DFT results

Cd3Mg2Se2Te3 (space group Imm2), pressurized to 2 GPa by DFT (r2SCAN) → ε_s 8.6
Be2SrN2 (space group I4/mcm) by DFT (r2SCAN) (remark: without LO-TO splitting) → ω_max(Γ) 1032 cm-1
SiGe (space group Pmma), +4.5% (010) biaxial strain by GFN1-xTB (tight binding) → mean atomic volume 24.6 Å³/atom
Co2Ag3 (space group R-3m) by HISS (remark: doubtful: it relaxed to a cell whose proportions differ from the given one's by over 8%) → mean density of states in a window of roughly ±0.2 eV centred on E_F 0.241 states/eV per atom, spin polarisation of the electronic states near the Fermi level -7.12 %, maximum atom-resolved spin moment 1.962 μ_B
TiLuNO2 (space group I212121), in the LaTiNO2 lattice by DFT (r2SCAN) (remark: doubtful: two programs disagree under PBEsol) → frequency of the lowest Γ-point optical mode (negative values denote imaginary frequencies) -128.0 cm-1
Zn2Mg2STe3 (space group Cm) by DFT-PBEsol → frequency of the lowest Γ-point optical mode (negative values denote imaginary frequencies) 39.10 cm-1
TiRu2RhAl2 (space group P4mm) by hybrid DFT (HSE06) → mean atomic volume 13.5 Å³/atom
CdZnHfSc (space group P4mm) by HISS → mean density of states in a window of roughly ±0.2 eV centred on E_F 0.491 states/eV per atom, average electron speed at the Fermi level 4.171 10⁵ m/s